| crystal | symmetry | case | measured | theory | remark | electron effective mass m* [m₀] |
|---|---|---|---|---|---|---|
| TiO₂-II | - | - | TiO2 (anatase, I41/amd): electron mass 1 m_e (approximate) | optB88-vdW | doubtful | 2.13 |
| CaF₂ | Fm-3m, no. 225 | +0.5% biaxial strain in the (001) plane | - | DFT (PBE) | - | 0.55 |
| YGaAlN₃ | Cm, no. 8 | +3% uniaxial strain along [100] | - | DFT (PBE) | - | 0.68 |
| SnSi₁₁ | Cm, no. 8 | - | - | DFT (PBE) | doubtful: the gap is so narrow that the bands may be inverted | 0.28 |
| MgZn7Se8 | Pm | - | - | DFT (PBEsol) | - | 0.10 |
| Y2GeSiO7 | Cm | +1% uniaxial strain along [001] | - | WC | - | 0.47 |
| ordered In₀.₅Ga₀.₅Se₀.₇₅Te₀.₂₅ | P3m1, no. 156 | - | - | r2SCAN+D3(BJ) | doubtful: the gap is so narrow that the bands may be inverted | 0.12 |
| HfSi₇C₈ | R3m, no. 160 | - | - | DFT (PBE) | - | 0.52 |
| ordered InP₀.₇₅As₀.₂₅ | I-42m, no. 121 | - | - | mBJ | - | 0.10 |
| HfGe₂SiO₈ | Cmmm, no. 65 | +3.6% uniaxial strain along [010], other dimensions held | - | DFT (PBEsol) | - | 0.31 |
| VIrSi | F-43m | - | - | DFT (r2SCAN) | - | 0.38 |
| MgGaAlSe₄ | I-4, no. 82 | at 2 GPa | - | DFT (PBEsol) | - | 0.21 |